[DFT (r2SCAN)] (11-20) Cu4 P2 Sc1 surface [#166], 3.9 Å thick film: work function φ = 4.46 eV
[DFT (r2SCAN)] (110) Cu4 Rh1 Zn5 surface [#123], 8.3 Å thick film: work function φ = 4.74 eV
[DFT (LDA)] (100) Ag3 Ca2 In2 surface [#12], 15.3 Å thick film: work function φ = 3.11 eV
[DFT (r2SCAN)] VPd [Pnma], (110) surface, 3.9 Å film (remark: doubtful: the cells may be in different spin or electronic states, so their differences needn't come from the stated change): work function φ = 4.34 eV
[DFT (r2SCAN)] CoNbGe2 [P4/nmm], (100) surface, 9.2 Å film: work function φ = 4.53 eV
[DFT (LDA)] MnFe3Ni [R3m], (11-20) surface, 6.1 Å film (remark: doubtful): work function φ = 4.06 eV
[DFT-PBEsol] (0001) Au1 In8 Pd6 surface [#148], 11.0 Å thick film: work function φ = 4.20 eV
[DFT-PBEsol] (110) Ba2 Eu1 O6 Re1 surface [#225], 11.9 Å thick film (remark: not the ground state): work function φ = 2.82 eV
[DFT (LDA)] TaWSe4 [Pmma], sheet, 2 layers: work function φ = 5.72 eV
[DFT (r2SCAN)] Pd3Au2In2Sn [R3m], (11-20) surface, 4.4 Å film: work function φ = 4.53 eV
[r2SCAN+SOC] BaCa2Au2 [I4/mmm], (100) surface, 7.2 Å film: work function φ = 2.77 eV
[DFT-PBEsol] (10-10) Co1 F6 Pt1 surface [#148], 5.8 Å thick film: work function φ = 7.89 eV